Simulation summary

A Zn atom (bonded to 4 O; 2.66 Å from the defect) at interstitial H (charge -1; as H on metal; nearest metals Ga at 1.6 Å, Zn at 1.8 Å, Zn at 2.5 Å, Ga at 2.6 Å and Zn at 2.7 Å) in a-InGaZnO4 (cooling rate 3 K/ps) was studied in DFT (r2SCAN) (remark: not checked against measurements; a learned potential made the glass; usually not the lowest form at this charge; without the cell's charged background, about 0.2 eV higher per unit of positive charge; with the core hole its sign may differ), where its initial-state Zn 1s binding-energy shift (relative to its element's mean in the defect-free film) equals 0.28 eV and its initial-state Zn 1s binding-energy shift (relative to the same atom without the defect) equals 0.09 eV.